a single Bi adatom at a B step (with a triangular microfacet) of Al(111) by transition-state theory on PBEsol with r2SCAN+rVV10's prefactor (remark: the same calculation in r2SCAN+rVV10 missed its lab check on barriers) => hopping rate per path along the step edge, at its foot, at 25 °C 270 s⁻¹, hopping rate per path along the step edge, at its foot, at 100 °C 23000 s⁻¹, hopping rate per path along the step edge, at its foot, at 250 °C 3.5e+06 s⁻¹, hopping rate per path along the step edge, at its foot, at 400 °C 5.7e+07 s⁻¹
amorphous mixed oxide of indium, gallium and zinc in the atomic proportions 1:3:6, O atom (neighbours Ga at 1.94 Å (which has 4 O), Zn at 2.00 Å (5 O), Zn at 2.03 Å (4 O), In at 2.17 Å (5 O); 2.52 Å from the defect) at an O vacancy (charge +2; the missing O was bonded to 1 In, 1 Ga and 2 Zn; nearest metals Ga at 2.2 Å, Zn at 2.2 Å, Zn at 2.3 Å, In at 2.5 Å and Zn at 2.9 Å), 1 eV broadening, energy scale calibrated to ZnO's measured peak by LAK with a full core hole on r2SCAN geometries (remark: not checked against measurements; a learned potential made the glass) => oxygen K-edge photoabsorption cross section at peak 1 of 3 0.98 Mb, oxygen K-edge photoabsorption cross section at peak 2 of 3 1.01 Mb, σ_peak (O K-edge XAS, peak 3 of 3) 0.40 Mb
gallium zinc oxide (amorphous, 2 Ga per 1 Zn), O atom (bonded to 1 Ga and 2 Zn; 3.83 Å from the defect) at interstitial H (charge -1; as a hydroxyl; nearest metals Ga at 2.4 Å, Zn at 2.7 Å, Ga at 2.7 Å, Ga at 3.0 Å and Zn at 3.1 Å) by HSE06 on r2SCAN geometries (remark: such values missed their lab check; a learned potential made the glass; metals trap two of the electrons; the sign means little, as η is near 1) => ¹⁷O quadrupolar coupling constant C_Q -4.88 MHz
yttrium and vanadium co-doped tetragonal-phase HfO2 (P42/nmc), at 3.12% and 3.12% of cation sites, respectively, stress-free, one quasi-random Hf30YVO64 cell by r2SCAN+rVV10 (remark: the tetragonal cell is distorted, and is tetragonal only on average) => ρ 10.153 g/cm3
wz-AlN with Zr and compensating vacancies on 6.25% and 2.08% of the cation lattice sites, respectively, (0001) film at +3% biaxial strain, one quasi-random Al44Zr3N48 cell by r2SCAN+rVV10 => Q_Bader(Zr), mean 2.33 e
gas-phase conversion of SiH2Cl2 to SiHCl2OCH(CH3)2 via protonolysis by CH3CH(CH3)OH with release of H2 by ωB97X-D3(BJ) => ΔS of reaction at 1 bar and 298 K -57.9 J/(mol K)
gallium zinc oxide (amorphous, 1 Ga per 1 Zn), O atom (bonded to 2 Ga and 1 Zn; 3.30 Å from the defect) at interstitial H (charge -1; as H on metal; nearest metals Ga at 1.6 Å, Ga at 2.5 Å, Zn at 2.7 Å, Ga at 2.8 Å and Zn at 3.0 Å) by HSE06 on r2SCAN geometries (remark: such values missed their lab check; a learned potential made the glass; usually not the lowest form at this charge; includes a lasting rearrangement of the glass) => ¹⁷O quadrupolar coupling constant C_Q 4.66 MHz
additional Sn atom in carbon-doped oxide (SiCOH) with one methyl per Si atom, charge 0, mean over cells by r²SCAN (remark: the glass is a bond-switching model) => q_Bader(Sn) at the migration saddle 0.45 e, net spin moment at the migration saddle point 0.0 Bohr magnetons, first-neighbor distance of Sn at the saddle point for migration 1.84 Å, E_strain of the glass (transition state of migration) 2.01 eV
alpha-Al2O3 [R-3c], Hg on Al's site, charge +1, spin 1, about C3 symmetry, nucleus: O with 3 Al at 1.84 to 1.97 Å and 1 Hg at 2.06 Å, 2.06 Å from the atom with the most spin, mean of 3 alike by r2SCAN on HSE06 geometries => C_Q(¹⁷O) -5.56 MHz, atomic spin population (Voronoi partitioning) 0.210 electrons
bare Ge(100) p(2×2) surface with tilted dimers, C atom (bonded to 2 H, C and S) of intact adsorbed BuSH, coverage 0.78 per nm² by HSE06 ΔSCF on r2SCAN+rVV10 geometries (remark: not checked against measurements; less sure, as electrons probably drifted into a level that the hole pulls down) => core-level C 1s binding-energy shift (relative to C bonded to 2 H, C and S in gaseous BuSH) -0.90 eV
Si3Ge (P-4m2) with Ti on 2.08% of the Si sites (7.5×10²⁰ cm⁻³), ordered alloy, periodic array of neutral dopants, site beside 2 Si and 2 Ge, at the undoped r2SCAN lattice, no spin-orbit coupling by TASK on r2SCAN geometries (remark: not checked against measurements) => energy shift of the top of the valence band on doping, with the cores of the host atoms lined up -0.127 eV, VBM spectral weight 90 %, projection of the VBM state onto Ti 13 %, E_C(doped) − E_C(undoped) with the host cores aligned 0.063 eV, spectral weight retained by the conduction band edge 89 %, projection of the CBM state onto Ti 1.0 %
protolysis of Zr(N(CH3)2)4 by HI in the gas phase, giving Zr(N(CH3)2)3I and HN(CH3)2 by PBE0-D3(BJ)//ωB97X-D3(BJ) (remark: the same calculation in ωB97M-V missed its lab check on transition metals' reaction enthalpies) => Δ_rH(298 K) -120.5 kJ/mol
(001)-oriented monoclinic ZrO2 after surface hydroxylation (7.5 × 10¹⁴ OH/cm² in bridging sites), C atom (in C2H3O2; bonded to 3 H and C) of reacted acetic acid (split into C2H3O2 (on Zr) and H (on O)), coverage 0.93 per nm² by HSE06 ΔSCF on r2SCAN+rVV10 geometries (remark: its lab check passed, but had no case like this; other products may be lower) => BE(C 1s) relative to E_vac of the surface prior to adsorption (single-line experimental calibration) 290.14 eV
gas-phase dissociation Sb(NEtMe)2(OH) → Sb(NEtMe)(OH) + NEtMe by B2GP-PLYP-D3(BJ)//ωB97X-D3(BJ) (remark: not checked against measurements) => 0 K bond dissociation energy 2.43 eV
2H-AlN, C-Li pair (C_N–Li_Al), charge -1, atom: Li with 3 N at 1.94 to 1.95 Å and 1 C at 2.49 Å, part of the defect by PBEsol ΔSCF on r2SCAN geometries (remark: such values missed their lab check, which had only other elements) => Li 1s core-level binding energy shift relative to substitutional Li on the Al site in charge state -2 0.96 eV
β-Ga2O3, Ga-site Be, on the Ga site with 4 O neighbours at a mean 1.84 Å, net spin 1 μB at charge 0 and 0 μB at charge -1 by HSE06 (remark: such values missed their lab check) => emission linewidth at 0 K for electron capture by the 0 charge state 0.62 eV
tin cluster containing 5 atoms, supported on rhodium(111), lowest form found, unreacted with the surface by GGA-PBEsol (remark: the same calculation in r2SCAN+rVV10 missed its lab check) => energy released per atom when isolated adatoms aggregate into the cluster (positive if exothermic) 0.09 eV, reaction energy for cluster(N) → cluster(N−1) + isolated adatom, all adsorbed 0.07 eV, energy required to break up into separate 3- and 2-atom clusters on the surface 0.10 eV
amorphous mixed oxide of indium, gallium and zinc in the atomic proportions 1:1:4, O atom (of a hydroxyl; neighbours Zn at 1.97 Å (which has 4 O), Zn at 2.08 Å (5 O), Zn at 2.21 Å (5 O); H at 0.976 Å; 0.98 Å from the defect) at interstitial H (charge +1; as a hydroxyl; nearest metals Zn at 2.4 Å, Zn at 2.5 Å, Zn at 2.5 Å, Zn at 2.7 Å and In at 3.2 Å) by HSE06 on r2SCAN geometries (remark: such values missed their lab check; a learned potential made the glass) => ¹⁷O quadrupolar coupling constant C_Q -5.74 MHz, quadrupolar asymmetry parameter η_Q 0.55
clean TiN(100), surface Ti atom (bonded to 5 N, and to C of the adsorbate; 0.1 Å above the adsorbate-free surface's top heavy atom; one of 2 alike) beside the adsorbed product of the step AlMe2* → AlMe* + Me* (earlier: AlMe3 monomer dissociates at its bond to Me), coverage 0.86 per nm² by PBEsol ΔSCF on r2SCAN+rVV10 geometries (remark: its lab check passed, but had no case like this; the program warned about the relaxation's electronic state; the product may have lower forms) => Ti 2p3/2 binding energy shift relative to the substrate peak 0.26 eV
elementary reaction SiH2I2* → SiH2I* + I* on the Si-terminated (111) surface of C54-phase TiSi2 at a preadsorbed F coverage of 15.4 nm⁻², 1.36 nm² cell by harmonic transition-state theory on optB88-vdW//rev-vdW-DF2 (remark: the same calculation in rev-vdW-DF2 missed its lab check on clean surfaces' barriers; the layer has a lower arrangement that the search missed; the surface itself rearranges; counts from the reactant's rearranged layer; the top may be too high, as its layer is in a higher form than the reactant's; may include a further rebuilding of the surface) => log10 of the reactive uptake coefficient at 300 °C, excluding site blocking by the layer -21.2
Rh(111)/Pca2_1-Hf0.5Zr0.5O2(111)/Rh(111) junction in short circuit, 6 cation planes thick, ordered alloy, fcc Rh strained to fit the film, abrupt single-domain model, polarization counted from cubic fluorite, polarized from bottom to top, with one O vacancy just under cation plane 6 from the bottom (by its place in the cubic fluorite), on a site that is fourfold in the bulk, one per 45 Å², neutral cell, planes counted from the interface that the polarization points away from by r2SCAN+rVV10 (remark: not checked against measurements) => band shift ΔE in cation layer 1 (defective minus pristine, Fermi levels aligned) -0.06 eV, band shift ΔE in cation layer 2 (defective minus pristine, Fermi levels aligned) -0.12 eV, band shift ΔE in cation layer 3 (defective minus pristine, Fermi levels aligned) -0.21 eV, band shift ΔE in cation layer 4 (defective minus pristine, Fermi levels aligned) -0.27 eV, band shift ΔE in cation layer 5 (defective minus pristine, Fermi levels aligned) -0.42 eV, band shift ΔE in cation layer 6 (defective minus pristine, Fermi levels aligned) -0.03 eV
4H-SiC, antisite C on the Si sublattice complexed with Si-site vanadium, in its lowest form at each charge by HSE06 (remark: its two charges lie on unlike sites or axes; not checked against measurements) => donor level (+/0) above E_v 0.91 eV, pressure derivative of the (+1/0) level position above the valence-band maximum 10 meV/GPa, shift per unit pressure of the (+1/0) trap depth measured from the conduction band edge, E_C − E_T -8 meV/GPa
gas-phase conversion of Ti(OH)Cl3 to Ti(OH)2Cl2 via protonolysis by H2O with release of HCl by PBE0-D3(BJ)//ωB97X-D3(BJ) (remark: the same calculation in ωB97M-V missed its lab check on transition metals' reaction enthalpies) => Δ_rH(298 K) 16.3 kJ/mol
decomposition of Co(CH2CHCH2)(CO)3* to Co(CH2CHCH2)(CO)2* + CO* on CH2CHCH2-covered Co/Si-terminated CoSi(100) at 2.6 CH2CHCH2/nm², 1.56 nm² cell by optB88-vdW//rev-vdW-DF2 (remark: the same calculation in rev-vdW-DF2 missed its lab check on clean surfaces' barriers; the barrier may be too high, as the path starts above the reactants' lowest state; the clean surface's value is doubtful) => change in transition-state energy from the clean surface, with both energies relative to the gas 1.01 eV